Computed values

## Mo₂MgSe₇ [P2₁/c]
r²SCAN+rVV10 results
ΔE_f: -0.69 eV/atom

## InMg₂O₄ [Cm]
r2SCAN results
volumetric mass density: 4.86 g/cc
ΔE vs. competing phases: 99 meV per atom
energy of cohesion: 4.72 eV/atom
total density of states (TDOS) at E_F: 0.13 per eV per atom

## LaCu2Au4 [Pna21], no spin
r2SCAN results
ΔE_f: -0.45 eV/atom

## AlGe₃N₅ [C2/m]
r2SCAN results
volumetric mass density: 4.55 g/cc
ΔE vs. competing phases: 64 meV per atom
energy of cohesion: 4.78 eV/atom

## Sn₄As₂Se [R3̄m]
r²SCAN+rVV10 results
V/N: 26.3 Å³ per atom

## V₂MgO₃ [C2/m]
HSE06 results
largest site-resolved magnetic moment: 2.16 μB
volume magnetization μ_0M: 0.00 T
energetic preference for ferromagnetism over the lowest-lying alternative ordering: -291 meV per magnetic atom

## RhYSb(210) slab [Pnma]
r2SCAN results
WF: 4.01 eV

## TcSrO₃ [C2/m]
r2SCAN results
V/N: 15.0 Å³ per atom

## Rh7IrAl8 [Pm-3m]
r2SCAN results
V/N: 13.2 Å³ per atom

## Mg2Si3Te6S2 [C2]
r²SCAN+rVV10 results
V/N: 33.7 Å³ per atom

## Mn₃Ti₃Si₂As [P6̄2m]
r2SCAN results
V/N: 14.7 Å³ per atom

## Pd₁₂GeSi₅ [P6̄2m]
PBEsol results
shear modulus: 56 GPa
elastic modulus (E): 153 GPa

## BiPoONF₂ [Pmm2]
r2SCAN results
volumetric mass density: 8.94 g/cc
ΔE vs. competing phases: 363 meV per atom
energy of cohesion: 3.45 eV/atom

## Nb₂InO₆(001) slab [C2/m]
r2SCAN results
γ_surf: 0.46 J m⁻²

## Cu₃Co₂Y [Cmmm], double counting: fixed, bands: r2scan, kelvin: 600
r²SCAN+DMFT at 600 K with a fixed double counting, paramagnetic results
DMFT gap in the paramagnetic phase: 0.0 eV
maximum persistent local magnetic moment along one axis in the paramagnetic state (DMFT): 0.53 μB
maximum DMFT instantaneous local moment √⟨m_z²⟩: 1.47 μB

## In₄B [P4/mmm]
r2SCAN results
V/N: 23.2 Å³ per atom